First-principles data

PBEsol gives hafnium zirconium oxide (HfZrO$_{4}$) in Pc, monoclinic (-2.4% biaxial strain in the (001) plane, other dimensions held) an average nearest-neighbor distance ⟨d$_{NN}$⟩ of 2.037 Å, a minimum first-shell distance around Zr of 2.007 Å and a maximum distance from Zr to its first-shell neighbors of 2.195 Å.

PBE gives TaBGe$_{2}$ in R3m, rhombohedral (on the lattice of VBGe2) an average nearest-neighbor distance ⟨d$_{NN}$⟩ of 2.483 Å and an average nearest-neighbor distance at the 4-coordinate Ta site of 2.394 Å.

PBE predicts that the Pd-Pt compound PdPt$_{2}$ in P6$_{3}$/mmc, hexagonal (on the lattice of PdNi2) has an average nearest-neighbor distance ⟨d$_{NN}$⟩ of 2.453 Å and a mean first-shell distance ⟨R⟩ for the Pt site of 2.658 Å.

PBEsol predicts that niobium tungsten oxide (Nb$_{3}$WO$_{8}$) in P2/m, monoclinic (-3% uniaxial strain along [010], other dimensions held) has an average nearest-neighbor distance ⟨d$_{NN}$⟩ of 1.977 Å, a minimum first-shell distance around O of 1.946 Å and a maximum distance from O to its first-shell neighbors of 2.058 Å.

PBEsol gives the W-Nb-Mo compound WNbMo$_{2}$ in C2/m, monoclinic (on the lattice of TaNbMo2) an average nearest-neighbor distance ⟨d$_{NN}$⟩ of 2.743 Å and an average nearest-neighbor distance at the 8-coordinate W site of 2.768 Å.

PBE predicts that Cs$_{2}$AgSbI$_{6}$ in P4/mmm, tetragonal (-2.25% uniaxial strain along [110], other dimensions held) has an average nearest-neighbor distance ⟨d$_{NN}$⟩ of 3.202 Å, a minimum first-shell distance around Cs of 4.013 Å and a maximum distance from Cs to its first-shell neighbors of 4.313 Å.

rev-vdW-DF2 gives molybdenum tin telluride (MoSnTe$_{4}$) in P$\bar{6}$m2, hexagonal (on the lattice of MoVTe4) an average nearest-neighbor distance ⟨d$_{NN}$⟩ of 2.866 Å and an average nearest-neighbor distance at the 6-coordinate Sn site of 3.016 Å.

PBEsol predicts that AlAs$_6$Ga$_4$In in Cm, no. 8 (+3.6% biaxial strain in the (001) plane, other dimensions held) has an average nearest-neighbor distance ⟨d$_{NN}$⟩ of 2.503 Å, a minimum first-shell distance around Al of 2.478 Å and a maximum distance from Al to its first-shell neighbors of 2.555 Å.